Calculated properties

Calculations on ScAl(BO3)2 in R-3 (no spin) with r²SCAN+U yield an energy of formation of -3.21 eV/atom. With DFT (r2SCAN), we obtain for monoclinic Sc3Te2S2 in C2/m, monoclinic an energy of formation of -1.79 eV/atom. Calculations on NbSbO5 in C2/m with hybrid DFT (HSE06) yield an energy of formation of -2.01 eV/atom. With DFT (r2SCAN), we obtain for tetragonal ScBi2 in P4/nmm, tetragonal an energy of formation of -0.36 eV/atom. With DFT (r2SCAN), we obtain for monoclinic Al2TiO5 in C2/c, monoclinic an energy of formation of -3.28 eV/atom. When Al2TiO5 (Cmcm) is measured, the formation enthalpy is -2607 kJ/mol (298 K). Calculations on Sr2LaO3 in I4/mmm with DFT (PBEsol) yield an energy of formation of -2.82 eV/atom. With r²SCAN+rVV10, we obtain for triclinic Na7Ge3Se7 in P-1, triclinic an energy of formation of -0.95 eV/atom. With DFT (r2SCAN), we obtain for tetragonal HfSn2O4 in P4_2/mbc, tetragonal an energy of formation of -2.37 eV/atom.